DFT results

Within r2SCAN meta-GGA, Bi_Cd (next to 3 S and 1 Se) in Cd3 Mg1 S3 Se1 in P1 (substitution level 1/12) is found to have a ΔE_sub of 2.43 eV.

Within r2SCAN meta-GGA, V_Ti⁰ in Al1 Cu1 Ti1 in I4mm (27 atoms per supercell, pure elements as reference) is found to have a defect formation energy of 2.44 eV.